Computed values

We ran r2SCAN+D3(BJ) on a (100)-oriented surface of Ga2BAs3 (I-4m2) (thickness t = 5.6 Å) (remark: doubtful) and found that its work function is 5.04 eV.

We ran PBE0 on lithium strontium silver oxide (LiSr2AgO4) (P4/mmm) and found that its calculated widest gap near the Fermi level is 2.942 eV and its calculated gap between filled and empty levels is 2.942 eV.

We ran DFT (LDA) on Te3Se8IO3 (P1) (far pair) (remark: doubtful: it includes the strain energy of another functional's geometry) and found that its interaction energy of the pair (negative for attraction) is -0.680 eV.

We ran DFT-r2SCAN on Cu-site Au (AuCu) in intermetallic TiAgCu4 (F-43m) (1 out of 16) and found that its lattice constant a is 6.865 Å, its mean distance from the doped site to its 6 nearest neighbours is 2.516 Å and its change in volume per atom is 2.474 %.